Relaxed structures from a DFT study of Ge on Ga's site at the perfect basal screw dislocation in GaN (P63mc)

They can include metastable forms and reference structures, such as a clean host or a free molecule. Learned potentials proposed many of the starting structures, and made any amorphous part.

The defect in the dipole's cell (Ga287GeN288, charge +1), relaxed in r2SCAN:
576
Lattice="16.6421 -15.5336 1.5917 16.5744 15.5336 -1.592 0 0 12.7345" pbc="T T T"
N 23.27 7.443 -0.692
Ga 10.368 8.077 -0.623
N 12.209 7.45 -0.472
Ga 21.432 8.095 -0.52
N 21.437 10.045 -0.497
Ga 12.214 10.666 -0.482
N 21.426 4.888 -0.412
Ga 12.22 5.498 -0.415
N 17.74 7.46 -0.409
Ga 15.899 8.091 -0.399
N 15.902 10.042 -0.4
Ga 17.742 10.681 -0.397
Ga 21.379 2.95 -0.257
N 15.905 4.865 -0.314
Ga 17.739 5.511 -0.326
N 17.737 12.631 -0.321
Ga 15.901 13.265 -0.295
N 12.203 2.263 -0.184
N 17.723 2.275 -0.14
Ga 15.888 2.916 -0.147
N 15.927 -0.318 0.136
Ga 17.751 0.329 0.113
Ga 23.178 0.417 0.14
N 21.434 -0.316 0.2
Ga 12.239 0.318 0.18
N 3.86 2.276 0.209
Ga 29.755 2.918 0.18
N 17.768 -2.902 0.327
Ga 15.927 -2.268 0.3
N 25.998 2.244 0.329
N 12.245 -2.919 0.389
Ga 21.464 -2.274 0.431
N 10.428 -0.324 0.377
Ga 10.412 -2.268 0.531
Ga 7.609 2.905 0.563
N 7.612 4.855 0.615
Ga 26.051 5.492 0.619
N 10.403 -5.5 0.651
Ga 23.311 -4.843 0.672
N 23.31 -2.871 0.664
N 27.017 -5.501 0.946
Ga 6.702 -4.846 0.936
Ga 24.203 8.087 0.879
N 6.691 -2.893 0.963
Ga 24.216 2.904 1.021
N 24.221 4.847 0.973
Ga 9.443 5.489 0.968
N 9.432 7.445 0.956
Ga 27.026 -2.285 1.08
N 20.502 7.464 1.088
Ga 13.137 8.084 1.127
N 13.14 10.037 1.114
Ga 20.507 10.681 1.112
N 28.855 -2.91 1.21
Ga 4.856 -2.269 1.174
N 9.392 2.249 1.244
N 13.148 4.86 1.2
Ga 20.498 5.52 1.185
N 14.977 7.454 1.193
Ga 18.662 8.097 1.176
N 18.666 10.046 1.186
Ga 14.981 10.673 1.194
N 27.039 -0.294 1.289
Ga 6.645 0.352 1.318
N 18.665 4.873 1.271
Ga 14.982 5.503 1.264
N 14.978 12.624 1.281
Ga 18.661 13.268 1.278
N 4.838 -0.319 1.391
Ga 28.884 0.327 1.421
N 20.468 2.277 1.377
Ga 13.134 2.912 1.398
Ga 18.64 2.924 1.43
N 32.536 -0.318 1.458
Ga 1.152 0.328 1.481
N 14.968 2.27 1.459
N 15.005 -13.265 1.72
N 18.688 -0.316 1.729
Ga 14.997 0.322 1.71
Ga 20.504 0.345 1.749
Ga 18.681 -12.611 1.751
N 13.174 -0.323 1.787
N 28.825 2.264 1.764
Ga 4.794 2.927 1.841
N 18.697 -10.661 1.912
Ga 15.018 -10.029 1.918
N 15.007 -2.91 1.907
Ga 18.69 -2.268 1.911
Ga 27.007 2.909 1.897
N 13.18 -10.674 1.98
Ga 20.534 -10.02 2
N 15.007 -8.081 1.991
Ga 18.694 -7.439 2.01
N 18.698 -5.488 2.001
Ga 15.007 -4.859 1.993
N 20.531 -2.9 2.018
Ga 13.169 -2.272 1.954
Ga 9.444 0.32 1.96
N 6.589 2.244 2.027
N 20.534 -8.07 2.098
Ga 13.168 -7.447 2.057
N 13.17 -5.5 2.073
Ga 20.536 -4.856 2.078
N 9.465 -8.095 2.229
N 9.463 -2.906 2.165
N 24.42 -0.327 2.164
N 26.994 4.835 2.171
Ga 6.663 5.489 2.197
Ga 24.235 -7.452 2.308
N 24.244 -5.492 2.282
Ga 9.472 -4.855 2.255
Ga 24.272 -2.282 2.277
N 7.635 -5.495 2.505
Ga 26.087 -4.882 2.529
Ga 7.641 -2.255 2.545
N 23.271 7.437 2.493
N 26.088 -2.93 2.624
N 10.388 4.852 2.6
Ga 23.272 5.488 2.575
Ga 10.368 8.076 2.565
N 23.197 2.225 2.737
N 12.209 7.45 2.712
Ga 21.433 8.093 2.665
N 21.438 10.044 2.687
Ga 12.216 10.659 2.704
N 3.923 -2.901 2.766
Ga 29.788 -2.277 2.829
N 7.687 -0.311 2.757
Ge 26.078 0.302 2.848
Ga 10.377 2.907 2.834
N 21.433 4.874 2.772
Ga 12.22 5.498 2.768
N 17.74 7.458 2.775
Ga 15.899 8.09 2.786
N 15.902 10.041 2.784
Ga 17.742 10.68 2.787
Ga 21.398 2.927 2.929
N 15.905 4.865 2.869
Ga 17.739 5.509 2.858
N 17.737 12.63 2.862
Ga 15.901 13.263 2.89
N 2.077 -0.316 3.048
N 29.791 -0.326 2.997
Ga 3.903 0.34 3.032
N 12.204 2.263 2.999
N 17.723 2.273 3.043
Ga 15.889 2.915 3.036
Ga 31.621 0.322 3.069
N 17.758 -13.259 3.321
Ga 15.93 -12.618 3.328
N 15.928 -0.319 3.319
Ga 17.753 0.327 3.295
N 21.457 -0.326 3.381
Ga 12.239 0.317 3.364
N 3.86 2.275 3.393
Ga 29.752 2.916 3.37
N 15.937 -10.67 3.496
Ga 17.775 -10.025 3.51
N 17.768 -2.904 3.51
Ga 15.927 -2.269 3.483
Ga 23.248 0.345 3.488
N 26.017 2.17 3.469
N 21.462 -10.655 3.594
Ga 12.256 -10.034 3.596
N 17.77 -8.075 3.594
Ga 15.931 -7.442 3.583
N 15.932 -5.493 3.587
Ga 17.77 -4.855 3.584
N 12.245 -2.919 3.572
Ga 21.462 -2.281 3.611
N 10.429 -0.324 3.561
N 12.238 -8.088 3.656
Ga 21.464 -7.444 3.706
N 21.469 -5.489 3.687
Ga 12.243 -4.865 3.671
Ga 10.412 -2.268 3.715
Ga 7.609 2.904 3.747
Ga 10.399 -7.449 3.807
N 10.403 -5.501 3.834
N 23.301 -2.899 3.838
N 7.612 4.854 3.799
Ga 26.053 5.49 3.802
N 23.302 -8.089 3.878
Ga 23.308 -4.858 3.855
N 27.017 -5.503 4.137
Ga 6.702 -4.846 4.119
N 6.691 -2.893 4.147
N 9.431 7.442 4.142
Ga 24.203 8.087 4.061
Ga 24.191 2.89 4.214
N 24.229 4.829 4.155
Ga 9.443 5.487 4.152
Ga 27.026 -2.312 4.252
N 20.502 7.46 4.27
Ga 13.137 8.083 4.312
N 13.141 10.034 4.3
Ga 20.507 10.68 4.296
N 28.859 -2.92 4.394
Ga 4.856 -2.27 4.358
N 27.017 -0.337 4.37
N 9.392 2.249 4.428
N 13.147 4.859 4.384
Ga 14.982 5.502 4.448
Ga 20.499 5.514 4.365
N 14.977 7.453 4.377
Ga 18.662 8.096 4.359
N 18.666 10.045 4.37
Ga 14.98 10.672 4.379
Ga 6.645 0.351 4.502
N 18.665 4.87 4.454
N 14.977 12.623 4.465
Ga 18.661 13.267 4.462
N 4.838 -0.319 4.575
N 32.538 -0.32 4.644
Ga 28.865 0.317 4.594
N 14.968 2.27 4.642
N 20.468 2.269 4.559
Ga 13.134 2.911 4.582
Ga 18.642 2.921 4.612
Ga 1.153 0.328 4.666
N 15.003 -13.265 4.906
Ga 18.681 -12.612 4.936
N 18.687 -0.318 4.911
Ga 14.997 0.321 4.893
Ga 20.506 0.335 4.925
N 28.808 2.253 4.948
N 13.174 -0.324 4.97
Ga 4.795 2.927 5.025
N 18.697 -10.661 5.096
Ga 15.018 -10.03 5.102
N 15.007 -2.91 5.091
Ga 13.169 -2.272 5.138
Ga 18.689 -2.27 5.094
Ga 9.445 0.32 5.143
Ga 26.993 2.894 5.121
N 13.18 -10.677 5.165
Ga 20.534 -10.021 5.185
N 15.007 -8.082 5.175
Ga 13.167 -7.448 5.241
Ga 18.693 -7.44 5.194
N 18.696 -5.489 5.185
Ga 15.007 -4.859 5.177
N 20.53 -2.903 5.202
N 24.301 -0.317 5.238
N 6.59 2.243 5.211
N 20.533 -8.072 5.283
N 13.17 -5.501 5.257
Ga 20.536 -4.858 5.262
N 9.463 -2.907 5.348
N 26.994 4.831 5.347
N 9.465 -8.098 5.412
Ga 9.472 -4.855 5.439
Ga 24.249 -2.265 5.44
Ga 6.663 5.489 5.381
Ga 24.236 -7.453 5.493
N 24.244 -5.495 5.466
N 7.635 -5.496 5.688
Ga 26.081 -4.868 5.716
Ga 7.641 -2.255 5.729
N 23.271 7.436 5.672
Ga 10.367 8.079 5.748
N 26.075 -2.908 5.808
N 10.388 4.852 5.784
Ga 23.271 5.487 5.759
Ga 21.433 8.092 5.846
N 3.923 -2.902 5.949
N 7.687 -0.312 5.941
N 23.191 2.236 5.925
N 12.208 7.45 5.896
N 21.438 10.043 5.87
Ga 12.213 10.663 5.887
Ga 29.784 -2.28 6.014
Ga 26.032 0.312 6.037
Ga 10.377 2.907 6.018
N 21.43 4.874 5.955
Ga 12.22 5.498 5.952
Ga 17.739 5.509 6.04
N 17.74 7.458 5.958
Ga 15.899 8.09 5.969
N 15.902 10.041 5.968
Ga 17.742 10.68 5.971
N 17.736 12.631 6.046
Ga 21.391 2.927 6.113
N 15.905 4.864 6.053
Ga 15.899 13.264 6.073
N 2.078 -0.316 6.232
N 29.775 -0.328 6.171
Ga 3.903 0.34 6.216
Ga 31.61 0.319 6.249
N 12.204 2.262 6.183
N 17.723 2.273 6.226
Ga 15.889 2.915 6.219
N 17.757 -13.26 6.505
Ga 15.929 -12.618 6.513
N 15.927 -0.319 6.502
Ga 12.239 0.317 6.547
Ga 17.752 0.327 6.476
N 21.442 -0.323 6.571
N 3.86 2.276 6.577
Ga 29.745 2.911 6.557
N 15.937 -10.67 6.681
Ga 17.774 -10.025 6.694
N 17.768 -2.904 6.694
Ga 15.927 -2.269 6.667
N 10.429 -0.324 6.744
Ga 23.24 0.347 6.653
N 25.996 2.241 6.695
N 21.463 -10.655 6.778
Ga 12.254 -10.036 6.779
N 12.237 -8.089 6.84
N 17.77 -8.076 6.778
Ga 15.93 -7.443 6.767
N 15.932 -5.494 6.77
Ga 17.77 -4.855 6.768
N 12.245 -2.919 6.756
Ga 21.459 -2.277 6.795
Ga 21.464 -7.444 6.89
N 21.469 -5.489 6.871
Ga 12.243 -4.865 6.854
Ga 10.412 -2.268 6.898
Ga 7.61 2.905 6.931
Ga 10.399 -7.45 6.99
N 10.403 -5.502 7.017
Ga 23.307 -4.854 7.036
N 23.298 -2.896 7.016
N 7.613 4.855 6.983
Ga 26.051 5.489 6.986
N 23.302 -8.089 7.063
Ga 24.203 8.086 7.244
N 27.014 -5.499 7.319
Ga 6.702 -4.847 7.302
N 6.691 -2.894 7.33
N 24.221 4.849 7.34
Ga 9.443 5.49 7.336
N 9.431 7.445 7.325
Ga 27.026 -2.279 7.443
Ga 24.211 2.908 7.383
Ga 4.856 -2.27 7.542
Ga 20.498 5.516 7.548
N 20.502 7.461 7.453
Ga 13.136 8.084 7.495
Ga 18.662 8.096 7.542
N 13.14 10.034 7.484
Ga 20.507 10.681 7.478
N 28.856 -2.921 7.578
N 27.04 -0.329 7.589
N 9.393 2.249 7.612
N 13.147 4.86 7.567
N 18.664 4.872 7.638
Ga 14.981 5.502 7.631
N 14.976 7.453 7.561
N 18.666 10.046 7.553
Ga 14.979 10.673 7.562
N 14.976 12.624 7.649
Ga 18.661 13.268 7.645
Ga 6.645 0.352 7.685
N 20.464 2.274 7.745
N 4.838 -0.319 7.758
N 32.533 -0.319 7.824
Ga 1.149 0.328 7.848
Ga 28.853 0.316 7.783
N 14.967 2.27 7.826
Ga 13.133 2.912 7.765
Ga 18.638 2.923 7.796
N 14.998 -13.267 8.087
Ga 18.681 -12.611 8.12
N 18.68 -0.317 8.096
Ga 14.996 0.321 8.076
Ga 20.496 0.34 8.106
N 28.809 2.259 8.136
N 13.174 -0.324 8.154
Ga 4.795 2.928 8.209
N 13.178 -10.679 8.347
N 18.697 -10.661 8.28
Ga 15.016 -10.031 8.285
N 15.007 -2.91 8.274
Ga 13.169 -2.272 8.321
Ga 18.688 -2.269 8.278
Ga 9.445 0.32 8.327
Ga 26.987 2.908 8.298
Ga 20.534 -10.02 8.369
N 15.006 -8.082 8.358
Ga 13.167 -7.447 8.424
Ga 18.693 -7.439 8.378
N 13.17 -5.501 8.44
N 18.697 -5.488 8.369
Ga 15.007 -4.859 8.36
Ga 20.536 -4.856 8.446
N 20.529 -2.901 8.388
N 24.306 -0.317 8.391
N 6.59 2.244 8.394
N 20.533 -8.071 8.467
N 9.463 -2.907 8.531
N 26.995 4.846 8.537
N 9.465 -8.096 8.594
N 24.243 -5.49 8.649
Ga 9.472 -4.855 8.622
Ga 24.25 -2.263 8.616
Ga 6.663 5.491 8.565
Ga 24.236 -7.449 8.676
N 7.635 -5.496 8.871
Ga 26.081 -4.861 8.898
Ga 7.641 -2.255 8.912
Ga 23.268 5.496 8.942
N 23.269 7.445 8.857
Ga 10.366 8.082 8.93
N 26.074 -2.905 8.994
N 10.388 4.852 8.967
Ga 21.432 8.096 9.03
N 3.923 -2.901 9.133
N 7.687 -0.312 9.124
N 23.192 2.247 9.1
N 21.429 4.879 9.139
Ga 12.219 5.499 9.136
N 12.207 7.452 9.08
N 17.739 7.459 9.141
N 21.437 10.046 9.053
Ga 12.213 10.666 9.069
Ga 29.783 -2.276 9.195
Ga 26.057 0.315 9.2
Ga 10.377 2.908 9.201
N 15.904 4.865 9.236
Ga 17.738 5.511 9.223
Ga 15.899 8.091 9.152
N 15.902 10.042 9.152
Ga 17.741 10.681 9.154
N 17.736 12.631 9.229
Ga 21.392 2.934 9.294
Ga 15.899 13.264 9.255
N 2.076 -0.316 9.415
N 29.781 -0.325 9.359
Ga 3.902 0.34 9.399
Ga 31.61 0.321 9.433
N 12.204 2.263 9.367
N 17.72 2.274 9.41
Ga 15.887 2.916 9.403
N 17.756 -13.26 9.688
Ga 15.927 -12.619 9.695
N 15.923 -0.319 9.686
Ga 12.239 0.317 9.731
Ga 17.746 0.328 9.659
Ga 29.746 2.914 9.737
N 21.441 -0.317 9.752
Ga 23.234 0.363 9.785
N 3.86 2.276 9.759
N 15.936 -10.67 9.863
Ga 17.773 -10.025 9.877
N 12.245 -2.919 9.939
N 17.768 -2.903 9.878
Ga 15.926 -2.269 9.851
N 10.429 -0.324 9.928
N 26 2.245 9.884
N 21.463 -10.654 9.962
Ga 12.254 -10.033 9.963
N 12.239 -8.086 10.023
N 17.77 -8.075 9.962
Ga 15.93 -7.442 9.951
N 15.932 -5.493 9.954
Ga 12.243 -4.865 10.037
Ga 17.77 -4.855 9.951
Ga 21.461 -2.273 9.978
Ga 21.465 -7.441 10.073
N 21.47 -5.485 10.055
Ga 10.412 -2.268 10.082
Ga 7.609 2.905 10.114
N 23.302 -8.085 10.247
Ga 10.4 -7.449 10.173
N 10.403 -5.5 10.2
Ga 23.308 -4.848 10.218
N 23.301 -2.887 10.202
N 7.613 4.855 10.166
Ga 26.053 5.497 10.17
Ga 24.202 8.089 10.429
N 27.013 -5.495 10.502
Ga 6.702 -4.847 10.486
N 6.691 -2.893 10.514
N 24.222 4.858 10.521
Ga 9.443 5.49 10.519
N 9.43 7.445 10.507
Ga 27.026 -2.271 10.625
Ga 24.221 2.919 10.551
N 20.501 7.465 10.637
Ga 4.856 -2.269 10.725
Ga 20.496 5.521 10.73
N 14.977 7.454 10.744
Ga 13.137 8.086 10.678
Ga 18.661 8.098 10.726
N 13.14 10.037 10.667
N 18.666 10.047 10.737
Ga 14.98 10.674 10.745
Ga 20.506 10.681 10.662
N 28.855 -2.917 10.761
N 27.039 -0.323 10.795
N 9.392 2.249 10.795
N 13.147 4.86 10.751
N 18.663 4.874 10.821
Ga 14.981 5.503 10.815
N 14.976 12.625 10.833
Ga 18.661 13.268 10.829
N 4.838 -0.319 10.941
Ga 6.644 0.352 10.868
N 20.463 2.279 10.928
Ga 13.133 2.912 10.949
N 32.534 -0.319 11.009
Ga 1.15 0.328 11.032
Ga 28.854 0.32 10.965
N 14.967 2.27 11.011
Ga 18.635 2.926 10.978
N 15 -13.265 11.272
Ga 18.681 -12.611 11.302
N 13.174 -0.323 11.338
N 18.676 -0.317 11.278
Ga 14.996 0.322 11.261
Ga 20.484 0.346 11.28
N 28.813 2.263 11.32
Ga 4.795 2.928 11.392
N 13.179 -10.676 11.531
N 18.697 -10.66 11.463
Ga 15.016 -10.03 11.469
N 15.007 -8.081 11.542
Ga 15.007 -4.859 11.544
N 15.007 -2.91 11.458
Ga 13.169 -2.272 11.505
Ga 18.689 -2.269 11.462
Ga 9.445 0.32 11.511
Ga 26.99 2.911 11.472
Ga 20.534 -10.019 11.552
Ga 13.168 -7.446 11.608
Ga 18.694 -7.438 11.561
N 13.17 -5.499 11.624
N 18.698 -5.486 11.553
Ga 20.537 -4.854 11.629
N 20.533 -2.897 11.573
N 24.31 -0.311 11.582
N 6.589 2.244 11.577
N 20.534 -8.069 11.651
N 9.463 -2.906 11.715
N 26.995 4.848 11.722
Ga 6.663 5.49 11.747
N 9.465 -8.09 11.779
N 24.244 -5.482 11.835
Ga 9.472 -4.855 11.806
Ga 24.25 -2.256 11.806
Ga 24.236 -7.445 11.86
N 7.635 -5.493 12.056
Ga 26.083 -4.858 12.081
Ga 7.641 -2.255 12.095
Ga 23.27 5.494 12.126
N 26.077 -2.895 12.183
N 10.388 4.853 12.15
N 3.923 -2.901 12.316
N 7.687 -0.312 12.308
N 23.187 2.279 12.275
Ga 29.784 -2.275 12.375
Ga 26.047 0.334 12.379
Ga 10.377 2.908 12.385
N 29.778 -0.323 12.547
N 2.077 -0.315 12.598
Ga 3.903 0.34 12.582
Ga 31.614 0.322 12.617
N 17.758 -13.259 12.871
Ga 15.93 -12.618 12.877
N 15.937 -10.669 13.047
N 21.463 -10.655 13.145
Ga 12.254 -10.031 13.146
Ga 17.774 -10.024 13.06
N 17.77 -8.075 13.145
Ga 15.93 -7.442 13.134
N 15.933 -5.492 13.137
Ga 17.77 -4.854 13.135
N 12.239 -8.085 13.207
N 21.474 -5.482 13.238
Ga 12.243 -4.864 13.221
Ga 21.466 -7.439 13.257
N 23.302 -8.087 13.428
Ga 10.4 -7.448 13.358
